ZrGe$_4$SiN$_8$ (space group R3m, rhombohedral) | PBEsol | bulk modulus 229 GPa
NbMo$_5$N$_6$ (space group P$\bar{3}$m1, trigonal) | PET-OMat-S (machine-learned potential) | bulk modulus 335 GPa